B2GP-PLYP-D3(BJ)//ωB97X-D3(BJ) gives gaseous Nb(NtBu)⁺ (triplet, cation of: (tert-butylimido)niobium) (remark: the singlet is spin-contaminated, so the true gap is probably about twice this) a ΔE_elec(singlet − triplet) of 0.14 eV.
B2GP-PLYP-D3(BJ)//ωB97X-D3(BJ) predicts that gaseous Pt(acac)⁻ (triplet, anion of: (acetylacetonato)platinum) (remark: the singlet is spin-contaminated, so the true gap may differ much) has a ΔE_elec(singlet − triplet) of 0.16 eV.
B2GP-PLYP-D3(BJ)//ωB97X-D3(BJ) predicts that gaseous MnH(CO)3 (name: tricarbonylhydridomanganese) (remark: a ground state's spin is unsure; spin-contaminated) has a ΔE_elec(singlet − triplet) of -0.39 eV and an electronic energy of the quintet relative to the triplet of 0.92 eV.
ωB97M-V//ωB97X-D3(BJ) gives gaseous TaClBr2 (name: dibromochlorotantalum) (remark: the singlet is spin-contaminated, so the true gap may differ much; a ground state's spin is unsure) a ΔE_elec(singlet − triplet) of -0.02 eV.
ωB97M-V//ωB97X-D3(BJ) gives gaseous Nb(NtBu)H2⁺ (triplet, rearranged, cation of: (tert-butylimido)dihydridoniobium) (remark: a ground state's spin is unsure) a ΔE_elec(singlet − triplet) of 0.20 eV.
B2GP-PLYP-D3(BJ)//ωB97X-D3(BJ) predicts that gaseous RhF6⁻ (triplet, anion of: rhodium hexafluoride) (remark: the singlet is spin-contaminated, so the true gap is probably about twice this) has a ΔE_elec(singlet − triplet) of 0.29 eV.
B2GP-PLYP-D3(BJ)//ωB97X-D3(BJ) predicts that gaseous WOBr⁻ (triplet, anion of: bromooxotungsten) (remark: the singlet is spin-contaminated, so the true gap is probably about twice this; a ground state's spin is unsure) has a ΔE_elec(singlet − triplet) of 0.27 eV.
PBE0-D3(BJ)//ωB97X-D3(BJ) gives gaseous Zr(NMe2)⁺ (triplet, rearranged, cation of: (dimethylamido)zirconium) (remark: the singlet is spin-contaminated, so the true gap is probably about twice this) a ΔE_elec(singlet − triplet) of 0.23 eV.
r2SCAN-D4//ωB97X-D3(BJ) gives gaseous ReMe3 (name: trimethylrhenium) (remark: the singlet is spin-contaminated, so the true gap is probably about twice this) a ΔE_elec(singlet − triplet) of 0.38 eV.
r2SCAN-D4//ωB97X-D3(BJ) predicts that gaseous NiCl2(thf) (name: dichloro(tetrahydrofuran)nickel) (remark: the singlet is spin-contaminated, so the true gap is probably about twice this) has a ΔE_elec(singlet − triplet) of 0.60 eV.
B2GP-PLYP-D3(BJ)//ωB97X-D3(BJ) predicts that gaseous NiBr(NH2) (name: amidobromonickel) (remark: the singlet is spin-contaminated, so the true gap is probably about twice this) has a ΔE_elec(singlet − triplet) of 0.62 eV.
ωB97M-V//ωB97X-D3(BJ) gives gaseous WF4(NH2)⁻ (triplet, anion of: amidotetrafluorotungsten) (remark: the singlet is spin-contaminated, so the true gap is probably about twice this) a ΔE_elec(singlet − triplet) of 0.27 eV.
PBE0-D3(BJ)//ωB97X-D3(BJ) predicts that gaseous RhCl(OH)⁺ (triplet, cation of: chloro(hydroxo)rhodium) (remark: the singlet is spin-contaminated, so the true gap may differ much) has a ΔE_elec(singlet − triplet) of 0.17 eV.
B2GP-PLYP-D3(BJ)//ωB97X-D3(BJ) gives gaseous V(O)Me2⁻ (triplet, anion of: dimethyloxovanadium) (remark: the singlet is spin-contaminated, so the true gap is probably about twice this) a ΔE_elec(singlet − triplet) of 0.35 eV.
r2SCAN-D4//ωB97X-D3(BJ) predicts that gaseous ReOCl3 (name: trichlorooxorhenium) (remark: the singlet is spin-contaminated, so the true gap is probably about twice this) has a ΔE_elec(singlet − triplet) of 0.20 eV.
B2GP-PLYP-D3(BJ)//ωB97X-D3(BJ) predicts that gaseous Nb(NH2)2⁺ (triplet, cation of: diamidoniobium) (remark: the singlet is spin-contaminated, so the true gap is probably about twice this) has a ΔE_elec(singlet − triplet) of 0.26 eV.
r2SCAN-D4//ωB97X-D3(BJ) gives gaseous Ni(iPr-amd)⁺ (triplet, cation of: (N,N'-diisopropylacetamidinato)nickel) (remark: the singlet is spin-contaminated, so the true gap is probably about twice this) a ΔE_elec(singlet − triplet) of 0.38 eV.
B2GP-PLYP-D3(BJ)//ωB97X-D3(BJ) predicts that gaseous RhCl(NH2)⁺ (triplet, cation of: amidochlororhodium) (remark: the singlet is spin-contaminated, so the true gap is probably about twice this) has a ΔE_elec(singlet − triplet) of 0.17 eV.
PBE0-D3(BJ)//ωB97X-D3(BJ) predicts that gaseous TiH2F⁻ (triplet, anion of: fluorodihydridotitanium) (remark: the singlet is spin-contaminated, so the true gap is probably about twice this) has a ΔE_elec(singlet − triplet) of 0.25 eV.
PBE0-D3(BJ)//ωB97X-D3(BJ) predicts that gaseous Ti(OtBu)2 (name: bis(tert-butoxo)titanium) (remark: the singlet is spin-contaminated, so the true gap is probably about twice this) has a ΔE_elec(singlet − triplet) of 0.47 eV.
B2GP-PLYP-D3(BJ)//ωB97X-D3(BJ) predicts that gaseous Ru(PF3)2 (name: bis(trifluorophosphine)ruthenium) (remark: a ground state's spin is unsure) has a ΔE_elec(singlet − triplet) of -0.31 eV.
PBE0-D3(BJ)//ωB97X-D3(BJ) predicts that gaseous Ti(NH2)2 (name: diamidotitanium) (remark: the singlet is spin-contaminated, so the true gap is probably about twice this) has a ΔE_elec(singlet − triplet) of 0.39 eV.
ωB97M-V//ωB97X-D3(BJ) gives gaseous MoOBr2 (name: dibromooxomolybdenum) (remark: the singlet is spin-contaminated, so the true gap is probably about twice this) a ΔE_elec(singlet − triplet) of 0.28 eV.
B2GP-PLYP-D3(BJ)//ωB97X-D3(BJ) gives gaseous PtBr4 (name: platinum tetrabromide) (remark: the singlet is spin-contaminated, so the true gap is probably about twice this; a ground state's spin is unsure) a ΔE_elec(singlet − triplet) of 0.18 eV.
PBE0-D3(BJ)//ωB97X-D3(BJ) gives gaseous Nb(NtBu)Cl2⁻ (triplet, anion of: (tert-butylimido)dichloroniobium) (remark: the singlet is spin-contaminated, so the true gap may differ much; a ground state's spin is unsure) a ΔE_elec(singlet − triplet) of 0.17 eV.
PBE0-D3(BJ)//ωB97X-D3(BJ) gives gaseous Mo(OH)4 (name: tetrahydroxomolybdenum) (remark: the singlet is spin-contaminated, so the true gap may differ much) a ΔE_elec(singlet − triplet) of 0.31 eV.
ωB97M-V//ωB97X-D3(BJ) predicts that gaseous OsMe⁻ (triplet, anion of: methylosmium) (remark: the singlet is spin-contaminated, so the true gap is probably about twice this; a ground state's spin is unsure) has a ΔE_elec(singlet − triplet) of 0.44 eV.
r2SCAN-D4//ωB97X-D3(BJ) predicts that gaseous Ir(EtCp) (name: (ethylcyclopentadienyl)iridium) has a ΔE_elec(singlet − triplet) of 0.31 eV.
PBE0-D3(BJ)//ωB97X-D3(BJ) predicts that gaseous MoCp(allyl) (name: (allyl)(cyclopentadienyl)molybdenum) (remark: a ground state's spin is unsure) has a ΔE_elec(singlet − triplet) of 0.06 eV.
r2SCAN-D4//ωB97X-D3(BJ) predicts that gaseous RuF5⁺ (triplet, cation of: ruthenium pentafluoride) (remark: the singlet is spin-contaminated, so the true gap is probably about twice this) has a ΔE_elec(singlet − triplet) of 0.32 eV.
r2SCAN-D4//ωB97X-D3(BJ) predicts that gaseous ReI5 (name: rhenium pentaiodide) (remark: the singlet is spin-contaminated, so the true gap is probably about twice this) has a ΔE_elec(singlet − triplet) of 0.27 eV.
B2GP-PLYP-D3(BJ)//ωB97X-D3(BJ) gives gaseous W(OMe)2 (name: dimethoxotungsten) (remark: the singlet is spin-contaminated, so the true gap is probably about twice this; a ground state's spin is unsure) a ΔE_elec(singlet − triplet) of 0.28 eV.